Simulation summary

ScFe₅ (No. 216) by r2SCAN => free-carrier plasma frequency 3.63 eV, vF,rms 3.47 ×10⁵ m/s, ρ0 × λ 14.4 ×10⁻¹⁶ Ω m², spin polarization of the current 41 %
Y3Ir2Sn4 (C2/m) by r2SCAN => free-carrier plasma frequency 2.82 eV, vF,rms 4.26 ×10⁵ m/s, ρ0 × λ 28.5 ×10⁻¹⁶ Ω m², smallest intraband plasma frequency 2.12 eV, ħω_p (max) 3.21 eV, ρ0λ along the best axis 21.8 ×10⁻¹⁶ Ω m²
CoPt₃ (No. 123) by r2SCAN => free-carrier plasma frequency 7.16 eV, vF,rms 6.11 ×10⁵ m/s, ρ0 × λ 6.55 ×10⁻¹⁶ Ω m², smallest intraband plasma frequency 5.79 eV, ħω_p (max) 7.75 eV, ρ0λ along the best axis 5.64 ×10⁻¹⁶ Ω m²
LaPd₂PtGe (No. 107) by r2SCAN => free-carrier plasma frequency 3.82 eV, vF,rms 4.70 ×10⁵ m/s, ρ0 × λ 16.6 ×10⁻¹⁶ Ω m², smallest intraband plasma frequency 3.50 eV, ħω_p (max) 4.39 eV, ρ0λ along the best axis 13.8 ×10⁻¹⁶ Ω m²
TiPtAl (No. 194) by r2SCAN => free-carrier plasma frequency 3.12 eV, vF,rms 3.99 ×10⁵ m/s, ρ0 × λ 21.6 ×10⁻¹⁶ Ω m², smallest intraband plasma frequency 3.03 eV, ħω_p (max) 3.30 eV, ρ0λ along the best axis 19.3 ×10⁻¹⁶ Ω m²
FeRu₃ (No. 25) by r2SCAN => free-carrier plasma frequency 4.16 eV, vF,rms 3.31 ×10⁵ m/s, ρ0 × λ 10.5 ×10⁻¹⁶ Ω m², smallest intraband plasma frequency 3.56 eV, ħω_p (max) 4.89 eV, ρ0λ along the best axis 8.09 ×10⁻¹⁶ Ω m²
CaNi₃ZnAl (No. 10) by r2SCAN => free-carrier plasma frequency 4.46 eV, vF,rms 4.61 ×10⁵ m/s, ρ0 × λ 12.3 ×10⁻¹⁶ Ω m², smallest intraband plasma frequency 3.52 eV, ħω_p (max) 5.47 eV, ρ0λ along the best axis 8.80 ×10⁻¹⁶ Ω m²
Ag₂AuZn₆ (No. 12) by r2SCAN => free-carrier plasma frequency 7.91 eV, vF,rms 11.8 ×10⁵ m/s, ρ0 × λ 9.72 ×10⁻¹⁶ Ω m², smallest intraband plasma frequency 7.40 eV, ħω_p (max) 8.55 eV, ρ0λ along the best axis 8.69 ×10⁻¹⁶ Ω m²
BaPdAg₂ (No. 63) by r2SCAN => free-carrier plasma frequency 3.41 eV, vF,rms 5.79 ×10⁵ m/s, ρ0 × λ 25.3 ×10⁻¹⁶ Ω m², smallest intraband plasma frequency 2.87 eV, ħω_p (max) 3.71 eV, ρ0λ along the best axis 22.5 ×10⁻¹⁶ Ω m²
Y₆BiAs₂S₃ (No. 12) by r2SCAN => free-carrier plasma frequency 3.63 eV, vF,rms 6.13 ×10⁵ m/s, ρ0 × λ 23.9 ×10⁻¹⁶ Ω m², smallest intraband plasma frequency 3.05 eV, ħω_p (max) 4.22 eV, ρ0λ along the best axis 18.8 ×10⁻¹⁶ Ω m²
NdCoGe₂ (No. 63) by r2SCAN => free-carrier plasma frequency 2.88 eV, vF,rms 3.94 ×10⁵ m/s, ρ0 × λ 25.6 ×10⁻¹⁶ Ω m², smallest intraband plasma frequency 1.99 eV, ħω_p (max) 3.62 eV, ρ0λ along the best axis 17.7 ×10⁻¹⁶ Ω m²
NaCuPaSe₄ (No. 11) by r2SCAN => free-carrier plasma frequency 2.42 eV, vF,rms 6.63 ×10⁵ m/s, ρ0 × λ 56.6 ×10⁻¹⁶ Ω m², smallest intraband plasma frequency 0.08 eV, ħω_p (max) 4.18 eV, ρ0λ along the best axis 18.9 ×10⁻¹⁶ Ω m²
Ti2CoNiPt2Zn2 (P-4m2) by r2SCAN => free-carrier plasma frequency 3.65 eV, vF,rms 3.78 ×10⁵ m/s, ρ0 × λ 14.4 ×10⁻¹⁶ Ω m², smallest intraband plasma frequency 3.64 eV, ħω_p (max) 3.67 eV, ρ0λ along the best axis 14.3 ×10⁻¹⁶ Ω m²
Y5Rh2Ir (Pbam) by r2SCAN => free-carrier plasma frequency 2.39 eV, vF,rms 3.34 ×10⁵ m/s, ρ0 × λ 30.3 ×10⁻¹⁶ Ω m², smallest intraband plasma frequency 2.24 eV, ħω_p (max) 2.55 eV, ρ0λ along the best axis 27.9 ×10⁻¹⁶ Ω m²
ZnPtTaO₆ (No. 102) by r2SCAN => free-carrier plasma frequency 0.85 eV, vF,rms 1.11 ×10⁵ m/s, ρ0 × λ 82.0 ×10⁻¹⁶ Ω m², smallest intraband plasma frequency 0.67 eV, ħω_p (max) 0.93 eV, ρ0λ along the best axis 70.9 ×10⁻¹⁶ Ω m²
CuMn5Se8 (F-43m) by r2SCAN => free-carrier plasma frequency 2.41 eV, vF,rms 3.55 ×10⁵ m/s, ρ0 × λ 32.8 ×10⁻¹⁶ Ω m², spin polarization of the current 100 %
NbNi₅Zn₄ (No. 123) by r2SCAN => free-carrier plasma frequency 5.08 eV, vF,rms 5.32 ×10⁵ m/s, ρ0 × λ 10.9 ×10⁻¹⁶ Ω m², smallest intraband plasma frequency 4.91 eV, ħω_p (max) 5.40 eV, ρ0λ along the best axis 10.3 ×10⁻¹⁶ Ω m²
La₄RhTe₂Se (No. 10) by r2SCAN+rVV10 => free-carrier plasma frequency 2.23 eV, vF,rms 2.90 ×10⁵ m/s, ρ0 × λ 30.4 ×10⁻¹⁶ Ω m², smallest intraband plasma frequency 1.63 eV, ħω_p (max) 2.69 eV, ρ0λ along the best axis 21.3 ×10⁻¹⁶ Ω m²
Y₂Zn₂Sn (No. 65) by r2SCAN => free-carrier plasma frequency 4.18 eV, vF,rms 4.77 ×10⁵ m/s, ρ0 × λ 14.6 ×10⁻¹⁶ Ω m², smallest intraband plasma frequency 3.23 eV, ħω_p (max) 5.29 eV, ρ0λ along the best axis 9.30 ×10⁻¹⁶ Ω m²
Th₁₁Ru₁₂C₁₈ (No. 217) by r2SCAN => free-carrier plasma frequency 1.84 eV, vF,rms 2.33 ×10⁵ m/s, ρ0 × λ 38.4 ×10⁻¹⁶ Ω m²
ZrTaCr (Imma) by r2SCAN => free-carrier plasma frequency 3.30 eV, vF,rms 2.69 ×10⁵ m/s, ρ0 × λ 13.2 ×10⁻¹⁶ Ω m², smallest intraband plasma frequency 3.14 eV, ħω_p (max) 3.52 eV, ρ0λ along the best axis 12.3 ×10⁻¹⁶ Ω m²
Ag₅Ga₂Sn₂ (No. 2) by r2SCAN => free-carrier plasma frequency 5.61 eV, vF,rms 9.06 ×10⁵ m/s, ρ0 × λ 14.9 ×10⁻¹⁶ Ω m², smallest intraband plasma frequency 4.41 eV, ħω_p (max) 6.89 eV, ρ0λ along the best axis 10.2 ×10⁻¹⁶ Ω m²
La₁₂Ru₆Bi (No. 204) by r2SCAN => free-carrier plasma frequency 2.00 eV, vF,rms 2.08 ×10⁵ m/s, ρ0 × λ 28.5 ×10⁻¹⁶ Ω m²
Nb₅S₈ (No. 12) by r2SCAN+rVV10 => free-carrier plasma frequency 1.69 eV, vF,rms 2.79 ×10⁵ m/s, ρ0 × λ 51.1 ×10⁻¹⁶ Ω m², smallest intraband plasma frequency 1.16 eV, ħω_p (max) 2.22 eV, ρ0λ along the best axis 30.4 ×10⁻¹⁶ Ω m²
SrY₂Ag₃ (No. 123) by r2SCAN => free-carrier plasma frequency 4.58 eV, vF,rms 5.47 ×10⁵ m/s, ρ0 × λ 13.6 ×10⁻¹⁶ Ω m², smallest intraband plasma frequency 3.51 eV, ħω_p (max) 5.04 eV, ρ0λ along the best axis 11.5 ×10⁻¹⁶ Ω m²
Pd₆Ag₃Ge (No. 11) by r2SCAN => free-carrier plasma frequency 4.07 eV, vF,rms 5.16 ×10⁵ m/s, ρ0 × λ 16.9 ×10⁻¹⁶ Ω m², smallest intraband plasma frequency 3.92 eV, ħω_p (max) 4.16 eV, ρ0λ along the best axis 16.3 ×10⁻¹⁶ Ω m²
BaY2Pt9 (R-3m) by r2SCAN => free-carrier plasma frequency 3.47 eV, vF,rms 3.65 ×10⁵ m/s, ρ0 × λ 15.8 ×10⁻¹⁶ Ω m², smallest intraband plasma frequency 2.66 eV, ħω_p (max) 3.81 eV, ρ0λ along the best axis 13.3 ×10⁻¹⁶ Ω m²
Ce₂Zn₆Ge₃ (No. 189) by r2SCAN => free-carrier plasma frequency 1.48 eV, vF,rms 3.25 ×10⁵ m/s, ρ0 × λ 75.6 ×10⁻¹⁶ Ω m², smallest intraband plasma frequency 1.43 eV, ħω_p (max) 1.58 eV, ρ0λ along the best axis 64.4 ×10⁻¹⁶ Ω m²
ScAgGe (No. 189) by r2SCAN => free-carrier plasma frequency 1.34 eV, vF,rms 2.96 ×10⁵ m/s, ρ0 × λ 90.3 ×10⁻¹⁶ Ω m², smallest intraband plasma frequency 0.95 eV, ħω_p (max) 1.89 eV, ρ0λ along the best axis 48.1 ×10⁻¹⁶ Ω m²
Mg2NbRh5B2 (P4/mbm) by r2SCAN => free-carrier plasma frequency 2.87 eV, vF,rms 3.46 ×10⁵ m/s, ρ0 × λ 25.4 ×10⁻¹⁶ Ω m², smallest intraband plasma frequency 2.71 eV, ħω_p (max) 2.95 eV, ρ0λ along the best axis 20.2 ×10⁻¹⁶ Ω m²
BaIrCu₂ (No. 166) by r2SCAN => free-carrier plasma frequency 3.75 eV, vF,rms 4.91 ×10⁵ m/s, ρ0 × λ 18.2 ×10⁻¹⁶ Ω m², smallest intraband plasma frequency 2.36 eV, ħω_p (max) 4.28 eV, ρ0λ along the best axis 13.6 ×10⁻¹⁶ Ω m²
ordered Cr₂Ga₀.₅Al₀.₅ (No. 65) by r2SCAN => free-carrier plasma frequency 1.24 eV, vF,rms 2.09 ×10⁵ m/s, ρ0 × λ 76.8 ×10⁻¹⁶ Ω m², smallest intraband plasma frequency 0.60 eV, ħω_p (max) 1.46 eV, ρ0λ along the best axis 58.1 ×10⁻¹⁶ Ω m²